Calculated properties

monoclinic hafnium dioxide, lutetium–indium defect pair (Lu_Hf–In_Hf), charge -1, spin 1/2, about C1 symmetry, nucleus: In with 7 O at 2.11 to 2.38 Å, part of the defect, 2.28 Å from the atom with the most spin by HSE (remark: this charge is never the stable one; the isotropic part lacks core polarization) → Fermi contact hyperfine parameter a of ¹¹⁵In -55.0 MHz, anisotropic ¹¹⁵In hyperfine interaction constant b (A∥ = a + 2b) -1.15 MHz
a-In-Ga-O (cation ratio In:Ga = 3:1), O atom (neighbours Ga at 1.93 Å (which has 4 O), In at 2.11 Å (5 O), In at 2.21 Å (6 O), In at 2.24 Å (6 O)), defect-free, melt-quenched sample 5, broadened by 1 eV, energy scale aligned to the experimental peak of ZnO by r²SCAN with a full core hole (remark: such values missed their lab check; a learned potential made the glass) → O K-edge onset energy (σ = 0.25 Mb) 532.37 eV, O K-edge absorption centroid position in the 528–548 eV window 538.28 eV, position of the 1st of 2 absorption peaks at the O K edge 533.8 eV, energy of the 2nd of 2 peaks in the O K-edge XANES 538.9 eV
the reaction CH2CHC* → CHCHC* + H* on Pt(111) by r²SCAN+rVV10//rev-vdW-DF2 (remark: not checked against measurements) → surface reaction energy ΔE, each adsorbate in its own cell 0.23 eV
reaction Rh(EtCp)(chd)* → Rh(cyclo[C(CHCH3)CHCHCHCH])(chd)* + H* on Rh(111) precovered with 1.3 (EtCp) per nm², 1.57 nm² cell, chd: 1,3-cyclohexadiene by harmonic transition-state theory on optB88-vdW//rev-vdW-DF2 (remark: the same calculation in rev-vdW-DF2 missed its lab check on clean surfaces' barriers; any barrier to entering the layer is left out; may be too fast, as any rise to the separated fragments isn't counted) → decadic logarithm of the reactive sticking coefficient at 300 °C in the absence of blocking by the layer 0.0
a-Ga-Zn-O (cation ratio Ga:Zn = 1:1), Zn atom (bonded to 4 O; 3.97 Å from the defect) at interstitial H (charge +1; as a hydroxyl; nearest metals Ga at 2.4 Å, Zn at 2.6 Å, Ga at 3.2 Å, Zn at 3.4 Å and Zn at 3.6 Å) by LAK on r²SCAN geometries (remark: such values missed their lab check; a learned potential made the glass; includes a lasting rearrangement of the glass) → ⁶⁷Zn quadrupole coupling constant (C_Q) 21.4 MHz
(111) surface of silicon with every outermost atom terminated by a single fluorine atom, etch step (*Si)2SiF2 + Br2(g) → (*Si)SiBrF2 + *SiBr (Br2 breaking the Si-Si back bond; once the site has reacted with 1 F2), simulation box with 1.15 nm² in-plane area by r²SCAN+rVV10 (remark: an adsorbed atom starts beneath the surface; its k-points omit Γ, so the gap may be too wide) → slab valence band maximum (VBM) including surface states, relative to vacuum, before reaction -6.98 eV, E_LUMO − E_vac of the slab before reaction -5.51 eV
gaseous Cr(C15H22)(CO)3 (C15H22 has SMILES Cc1ccc2c(c1)C(C)(C)CCCC2C), from the crystal with space group P212121, Z = 4 per primitive cell by rev-vdW-DF2 → total dipole moment 6.78 D, average chromium–carbon bond length 2.087 Å
S diffusion into the Si-terminated TaSi₂(101̄2) surface, 1.0 × 10¹⁴ S atoms/cm², migration from the most favorable site no deeper than 2.15 Å to the most favorable one 2.15–4.3 Å deep by BEEF-vdW on rescaled rev-vdW-DF2 geometries (remark: not checked against measurements; a host atom moved far off its site; metastable, as a structure with a displaced host atom lies over 1 eV lower; the saddle leads to a state with a displaced host atom; not the effective barrier, as the route passes a lower minimum that would trap the atom) → E_TS − E_IS without zero-point energy 1.10 eV